Simulation summary

orthorhombic NbPS (Immm), neutral interstitial Li, 30-atom cell, from the pure elements by r²SCAN => formation energy E_f 0.45 eV
Bi5SbTe6 (P3m1), neutral Te vacancy (site 6 of 6), 36-atom cell, from the pure elements by PET-OMat-S+D3(BJ) (machine-learned potential) => formation energy E_f 1.85 eV
trigonal SiGe₇ (P3m1), neutral Si-on-Ge antisite defect (site 7 of 7), 32-atom cell, Ge-rich by r²SCAN => formation energy E_f -0.15 eV
InGaPAs (R3m), neutral Ga interstitial, under +1.5% of biaxial strain in the (0001) plane (on the ordered crystal's own axes), 28-atom cell, from the pure elements by GGA-PBEsol (remark: doubtful: it includes the strain energy of another functional's geometry) => formation energy E_f 2.30 eV
tetragonal NaAuF₄ (sodium tetrafluoroaurate) (I4/mcm), neutral Na self-interstitial, 24-atom cell, from the pure elements by GGA-PBE (remark: doubtful) => formation energy E_f -2.26 eV
rhombohedral Ti₂Zr₃Al (R32), neutral Ti vacancy, 24-atom cell, from the pure elements by PET-OMat-S (machine-learned potential) => formation energy E_f 1.66 eV
Al4P3Sb (Cm), neutral P-on-Al antisite (site 4 of 4), 32-atom cell, from the pure elements by r²SCAN => formation energy E_f 3.40 eV
monoclinic Ga₂Al₃AsSb₄ (Cm), neutral Al vacancy (site 1 of 3), 30-atom cell, from the pure elements by SevenNet-l3i5 (machine-learned potential) => formation energy E_f 1.33 eV
monoclinic SnSiGe₂ (Pm), neutral Sn vacancy (site 1 of 3), 24-atom cell, from the pure elements by r²SCAN => formation energy E_f 2.48 eV
Pt2Si3 (P63/mmc), neutral Si-on-Pt antisite, 40-atom cell, Pt-rich by MACE-MPA-0 (machine-learned potential) => formation energy E_f 3.10 eV
trigonal In₃Ga₂AlAs₆ (P3m1), neutral Ga self-interstitial, 36-atom cell, from the pure elements by MACE-MPA-0 (machine-learned potential) => formation energy E_f 1.92 eV
cubic CoRuAl₂ (Fm3̄m), neutral Ru vacancy, 32-atom cell, from the pure elements by SevenNet-l3i5 (machine-learned potential) => formation energy E_f 1.28 eV
Rh5PtB6 (R32), neutral Rh vacancy (site 1 of 2), 24-atom cell, from the pure elements by PET-MAD-S 1.6 (machine-learned potential) => formation energy E_f 2.50 eV
monoclinic SiGe (Cm), neutral Si vacancy (site 6 of 6), 36-atom cell, Ge-rich by GGA-PBE (remark: doubtful: it includes the strain energy of another functional's geometry) => formation energy E_f 1.92 eV
trigonal InAl₂P₂As (P3m1), neutral interstitial O, 24-atom cell, from the pure elements by GGA-PBEsol (remark: doubtful) => formation energy E_f -2.26 eV
trigonal Pb₆S₅Se (P3̄m1), neutral Se-on-S antisite defect (site 2 of 3), 36-atom cell, from the pure elements by GGA-PBEsol => formation energy E_f 0.07 eV